PBEsol run on Cl diffusion along the coincidence interface of W(001) with TiN(001), 8:9 surface unit cells, twist angle 45°, in-plane strain in TiN of -0.2% and -0.2% (remark: the same calculation in r2SCAN missed its lab check; an idealized interface) finished: Em(Cl_W–V_W) along [010] = 3.07 eV, Em(Cl_W–V_W) along [-100] = 3.07 eV, migration activation energy Em of interstitial(cy) Cl parallel to [010] = 2.77 eV
DD-r2SCAN run on baddeleyite-type hafnium(IV) oxide, substitutional In on the Hf site neighboring substitutional Lu on the Hf site (InHf–LuHf), M_tot = 0 μ_B at q = 0, M_tot = 1 μ_B at q = -1 (remark: one charge is never the lowest (negative U)) finished: acceptor ionization energy (0/-) = 1.85 eV, (0/-) defect level below the bottom of the conduction band = 4.73 eV
PBEsol ΔSCF on r2SCAN+rVV10 geometries run on Ir(111) with a quarter monolayer of O adsorbed at fcc hollows in a (2×2) pattern, surface Ir atom (bonded to O and 9 Ir, and to N of the adsorbate; 1.1 Å below the adsorbate-free surface's top heavy atom; one of 2 alike) beside intact adsorbed NH, 0.98 nm⁻² coverage finished: Ir 4f7/2 BE (vs. EF, one-point calibration to experiment) = 61.03 eV, ΔEB(Ir 4f7/2) relative to the substrate line = 0.22 eV
r2SCAN+rVV10//rev-vdW-DF2 run on SiCl4 on Si-terminated NiSi2(111) with 15.6 Ni atoms per nm² preadsorbed, lateral cell area: 1.15 nm² (remark: the same calculation in rev-vdW-DF2 missed its lab check on clean surfaces; it binds differently on the clean surface) finished: shift in adsorption energy vs. the clean surface (positive if weaker) = -0.68 eV